First-principles data

[PBE0-D3(BJ)//ωB97X-D3(BJ)] gas-phase abstraction Ir(acac)(cod) + H → Ir(cyclo[CH2CH2CHCHCH2CHCHCH])(acac) + H2, acac: acetylacetonate, cod: 1,5-cyclooctadiene (remark: the same calculation in ωB97M-V missed its lab check on transition metals' reaction enthalpies): enthalpy of reaction at 298 K = -48.3 kJ mol⁻¹
[optB88-vdW//r²SCAN+rVV10] non-crystalline HfO2 with 6.7 surface OH groups per square nanometer, reaction O-[C4H12NSi]* + Ru(EtCp)2 → O-Ru(EtCp)* + [C4H12NSi]EtCp (Ru(EtCp)2 = bis(ethylcyclopentadienyl)ruthenium) at a full inhibitor layer of bis(dimethylamino)dimethylsilane (bound by SiMe2(NMe2)2 + H* → SiC4H12N* + C2H7N; 1.7 per nm²), slab cell with a surface area of 1.19 nm² (remark: not checked against measurements; from a constrained structure, not a true saddle; one patch of a glass that a learned potential made): apparent barrier (transition state vs. separated reactants) = 4.14 eV, activation energy Ea referenced to the adsorbed state = 5.15 eV